First-principles data

[r2SCAN+rVV10] TlReCl6 (space group C2/c): volume = 24.6 Å³/atom
[DFT-HSE06] TlTeO3F3 (space group R3): calculated energy band gap = 2.39 eV
[the Bethe-Salpeter equation (on r2SCAN's bands)] Be2ScF7 (space group Pa-3): BSE-calculated electron–hole binding energy of the lowest-lying spin-singlet exciton = 3.825 eV, offset above S1 of the lowest singlet exciton that is not optically dark = 287 meV, ΔEST = 159.2 meV
[r2SCAN+U] CaMn3V4O12 (space group C2/m): net spin moment = 0.95 μB/atom
[DFT-r2SCAN] GeP2 (space group Pbam): volume = 22.6 Å³/atom
[DFT-HSE06] K2SnO2 (space group P212121): volume = 22.2 Å³/atom
[DFT-r2SCAN] Sc5Rh6Si6 (space group Im-3m): volume = 16.2 Å³/atom
[HSEsol] ThSbSe (space group P4/nmm): net spin moment = 0.00 μB/atom